First-principles data

MACE-MPA-0 (machine-learned potential) gives hexagonal Pt3Ta (P-6m2, No. 187) a second-order elastic constant C44 of 32.10 GPa, a highest phonon frequency at q = 0 for the cell used in the calculation of 183.0 1/cm, a Poisson's ratio (Hill) of 0.401, a polycrystalline longitudinal sound velocity of 3.845 km/s, an isotropic aggregate VS of 1.563 km/s and an elastic-constant Debye temperature TD of 208.3 K.